DFT results

H1 O6 P1 Rb1 V1 [Pbca, No. 61] was studied in DFT-r2SCAN, where its energy separation between the two highest valence bands equals 0.00 eV.

Dy1 K3 S6 Y2 [C2/m, No. 12] was studied in r2SCAN+rVV10, where its energy separation between the two highest valence bands equals 0.00 eV.

Within r2SCAN+rVV10, P2 Pb2 Sr1 [R-3m, No. 166] is found to have an energy separation between the two highest valence bands of 1.21 eV.

Within r2SCAN+rVV10, Bi2 Ca4 O1 [P21/m, No. 11] is found to have an energy separation between the two highest valence bands of 0.07 eV.

Mg1 O6 Rb2 Te2 [R-3m, No. 166] was studied in DFT-r2SCAN, where its energy separation between the two highest valence bands equals 0.03 eV.

Within r2SCAN+rVV10, SnSe2 (tin(IV) selenide) [Fd-3m, No. 227] is found to have an energy separation between the two highest valence bands of 0.11 eV.

C8H13ClN4O3 [C2, No. 5] was studied in r2SCAN+rVV10, where its energy separation between the two highest valence bands equals 0.00 eV.

Within r2SCAN+rVV10, RbGaZrBr6 [P-31c] is found to have an energy separation between the two highest valence bands of 0.00 eV.

Within r2SCAN+rVV10, SrInBi [P3m1] is found to have an energy separation between the two highest valence bands of 1.03 eV.

Within DFT-r2SCAN, Ca1 Cs3 F9 Sn2 [P-3m1, No. 164] is found to have an energy separation between the two highest valence bands of 2.14 eV.

B6 Ba2 Ca1 O12 [R-3, No. 148] was studied in DFT-r2SCAN, where its energy separation between the two highest valence bands equals 0.11 eV.

Within r2SCAN+rVV10, Hg1 In4 P4 S1 [R3m, No. 160] is found to have an energy separation between the two highest valence bands of 0.00 eV.